DFT results

We ran r2SCAN broken-symmetry total energies on NV⁻ in 3C-SiC with cap Ge at (+1, +1, 0)% strain, 1.8% ¹³C and 1.8% ²⁹Si and found that its zero-spin state above the triplet is 0.17 eV.

We ran DFT (r2SCAN) on Sr2AlNbO6 (space group Fm-3m) and found that its hole self-trapping energy is 0.22 eV and its depth of the self-trapped hole's level is 1.07 eV.

We ran DFT (r2SCAN) on monoclinic ZnBi2F8 (space group No. 12) and found that its computed least direct gap is 5.23 eV.

When phosphorus-doped ZnTe with a dopant concentration of 10^17 cm⁻³, grown at 700 °C and anion share 0.5 is calculated with VASP (PBEsol), the log10 of the holes per cm³ is 17.99 and the supersaturation is -0.815 eV.